DFT results

formula & space group & theory & remark & highest Γ-point phonon frequency [cm-1] \\
\hline
PtNiAl3 & P3m1 & SevenNet-0 (machine-learned potential) & without LO-TO splitting & 314 \\
InCu$_{3}$O$_{2}$ & No. 166 & DFT (PBEsol) & without LO-TO splitting & 610 \\
TiPdSi$_{2}$ & No. 26 & MACE-MPA-0 (machine-learned potential) & without LO-TO splitting & 344 \\
Ta$_{2}$MoCo & No. 225 & MACE-MPA-0 (machine-learned potential) & without LO-TO splitting & 230 \\